Computed values

crystal  functional  remark  result
a single Rh adatom on Rh(111) with Ag in a quarter of its top layer  RPBE  not checked against measurements; functionals disagree on its spin; the added element's arrangement is assumed  hopping diffusion barrier in the easiest direction 0.905 eV; barrier for exchange with a surface atom 1.212 eV
lone Ru adatom on an Pt-doped Ru(0001) surface (1/4 of top-layer sites substituted)  r2SCAN+rVV10  not checked against measurements; the added element's arrangement is assumed  hopping diffusion barrier in the easiest direction 0.849 eV
single Ru atom adsorbed on a two-monolayer pseudomorphic Ru film on Cu(111)  PBEsol  not checked against measurements; a lower route may have been missed; the adatom is partly embedded, or the surface buckles under it; probably depends on the cell's size; functionals disagree on its spin; the added element's arrangement is assumed  hopping diffusion barrier in the easiest direction 0.682 eV
a single Mo adatom on Ta(110) with Pd in a quarter of its top layer  r2SCAN+rVV10  not checked against measurements; the added element's arrangement is assumed  hopping diffusion barrier in the easiest direction 1.161 eV; barrier for exchange with a surface atom 1.078 eV
lone Mo adatom on an In-doped Mo(110) surface (1/4 of top-layer sites substituted)  r2SCAN+rVV10  not checked against measurements; the added element's arrangement is assumed  hopping diffusion barrier in the easiest direction 1.692 eV; barrier for exchange with a surface atom 2.243 eV
a single W adatom on W(110) with In in a quarter of its top layer  RPBE  not checked against measurements; the adatom is metastable, as it's lower once it enters or rearranges the surface; the added element's arrangement is assumed  hopping diffusion barrier in the easiest direction 2.546 eV; barrier for exchange with a surface atom 2.301 eV
Co monomer on a pseudomorphic Cu monolayer supported on Co(0001)  RPBE  not checked against measurements; the added element's arrangement is assumed  hopping diffusion barrier in the easiest direction 0.030 eV
single Ru adatom on a pseudomorphic Ru overlayer one atomic layer thick on Ir(111)  r2SCAN+rVV10  not checked against measurements; the added element's arrangement is assumed  hopping diffusion barrier in the easiest direction 0.485 eV